Calculated properties

Within r²SCAN, orthorhombic AgF5Hf (space group Immm, orthorhombic) is found to have an occupation n_4d per Ag atom of 10, a band center ε_4d − E_VBM of occupied Ag states of -0.79 eV, an occupation n_5d per Hf atom of 1.4, a band center ε_5d − E_VBM of occupied Hf states of -5.51 eV, an occupation n_2p per F atom of 5.6 and a band center ε_2p − E_VBM of occupied F states of -4.57 eV.

Within r²SCAN, rhombohedral AgInSe2 (AISe) (space group R-3m, rhombohedral) is found to have an occupation n_4d per Ag atom of 9.9, an occupied Ag 4d band center relative to the Fermi level of -3.44 eV, an occupation n_5s per In atom of 1.0, an occupied In 5s band center relative to the Fermi level of -5.69 eV, an occupation n_5p per In atom of 1.6 and an occupation n_4p per Se atom of 4.7.

YPt2Sn (space group Cmcm) was studied in r²SCAN, where its occupation n_4d per Y atom equals 2.0, its occupied Y 4d band center relative to the Fermi level equals -2.93 eV, its occupation n_5d per Pt atom equals 9.0, its occupied Pt 5d band center relative to the Fermi level equals -3.35 eV, its occupation n_5s per Sn atom equals 1.4 and its occupied Sn 5s band center relative to the Fermi level equals -7.96 eV.

Within r²SCAN, tetragonal LaRu3Ta2 (space group P4/mmm, tetragonal) is found to have an occupation n_5d per La atom of 2.4, an occupied La 5d band center relative to the Fermi level of -1.70 eV, an occupation n_4f per La atom of 0.2, an occupied La 4f band center relative to the Fermi level of -1.08 eV, an occupation n_5d per Ta atom of 3.7 and an occupied Ta 5d band center relative to the Fermi level of -3.35 eV.

Within r²SCAN, tetragonal Ir5Mg2Si2Sn (space group P4/mbm, tetragonal) is found to have an occupation n_3p per Si atom of 2.9 and an occupied Si 3p band center relative to the Fermi level of -5.29 eV.

Within r²SCAN, rhombohedral Ag2As2Na2Sr (space group R-3m, rhombohedral) is found to have an occupation n_4d per Ag atom of 9.9, an occupied Ag 4d band center relative to the Fermi level of -5.12 eV, an occupation n_4s per As atom of 1.8, an occupied As 4s band center relative to the Fermi level of -10.98 eV, an occupation n_4p per As atom of 4.6 and an occupied As 4p band center relative to the Fermi level of -2.57 eV.

tetragonal Mn7N2Sn (space group P4/mmm, tetragonal) was studied in r²SCAN, where its occupation n_3d per Mn atom equals 5.6, its occupied Mn 3d band center relative to the Fermi level equals -3.28 eV, its occupation n_5s per Sn atom equals 1.6, its occupied Sn 5s band center relative to the Fermi level equals -8.37 eV, its occupation n_5p per Sn atom equals 3.5 and its occupied Sn 5p band center relative to the Fermi level equals -3.54 eV.

Within r²SCAN+rVV10, PtCrTe4 (space group P2/m) is found to have an occupation n_5d per Pt atom of 8.9, an occupied Pt 5d band center relative to the Fermi level of -3.89 eV, an occupation n_3d per Cr atom of 4.9, an occupied Cr 3d band center relative to the Fermi level of -1.97 eV, an occupation n_5s per Te atom of 1.9 and an occupied Te 5s band center relative to the Fermi level of -11.34 eV.